We ran SCAN on Al5 Au4 Ga3 (space group P-43m) and found that its N(E) within ~0.4 eV of EF is 0.306 states/eV per atom.
When Ga4 Na9 (space group Cmcm) (+1% equibiaxial strain in (001)) is calculated with r²SCAN+D4 (remark: doubtful), the N(E) within ~0.4 eV of EF is 0.370 states/eV per atom.
When Mo2 Nb1 Se8 W1 (space group P3m1) (at a pressure of 4 GPa) is calculated with PBE+D3(BJ), the N(E) within ~0.4 eV of EF is 0.216 states/eV per atom.
When Ag1 Ir1 Ru2 (space group Pmm2) (under biaxial strain of +1% in the (001) plane, other dimensions fixed) is calculated with DFT-PBEsol, the N(E) within ~0.4 eV of EF is 1.149 states/eV per atom, the E(ε) − E(0) is 5.126 meV per atom and the mean in-plane stress (negative in compression) is 5.781 GPa.
When Li3CuNi3O8 (space group R-3m) is calculated with DFT-PBE (remark: doubtful), the N(E) within ~0.4 eV of EF is 0.408 states/eV per atom, the spin polarization near the Fermi level is 66.43 % and the largest single-site spin moment (m_max) is 0.800 Bohr magnetons.
When C3 N3 Ta4 V2 (space group P-62m) is calculated with DFT-PBEsol, the N(E) within ~0.4 eV of EF is 0.552 states/eV per atom.
When Nb1 O8 Ti3 (space group C222) is calculated with DFT-r2SCAN (remark: doubtful), the N(E) within ~0.4 eV of EF is 0.304 states/eV per atom and the spin polarization near the Fermi level is 50.98 %.
We ran DFT-PBE on hcp In (space group P6_3/mmc) and found that its N(E) within ~0.4 eV of EF is 0.487 states/eV per atom and its relative energy E_rel (reference: R-3m structure) is -0.97 meV per atom.
When VNbAs2Cl2 (space group P2/m) (+1% biaxial strain in the (010) plane) is calculated with DFT-PBEsol (remark: doubtful: the average over energy may be far from the value at the Fermi level itself, and can even change the other way), the N(E) within ~0.4 eV of EF is 0.441 states/eV per atom.
We ran rev-vdW-DF2 on Ge1 S1 Si2 (space group Cm) (at a pressure of 1.5 GPa) and found that its N(E) within ~0.4 eV of EF is 0.197 states/eV per atom.
When Si1 W2 (space group Ibam) is calculated with AM05, the N(E) within ~0.4 eV of EF is 0.563 states/eV per atom.
We ran r²SCAN+SOC on Hf2Zr3VN6 (space group C2) (+3% uniaxial strain along [010]) and found that its N(E) within ~0.4 eV of EF is 0.354 states/eV per atom.
We ran LAK on Ba1 O8 P2 W1 (space group C2/m) (remark: doubtful) and found that its N(E) within ~0.4 eV of EF is 0.467 states/eV per atom.
When ZrTaTi2Si4 (space group Pmmm) is calculated with DFT-PBEsol, the N(E) within ~0.4 eV of EF is 0.552 states/eV per atom.
We ran DFT-PBE on Nb2WCN2 (space group Cm) and found that its N(E) within ~0.4 eV of EF is 0.133 states/eV per atom and its energy relative to the ordered Amm2 structure is 6.224 meV per atom.
We ran DFT (LDA) on ScCu2 (space group I41/amd) and found that its N(E) within ~0.4 eV of EF is 0.686 states/eV per atom.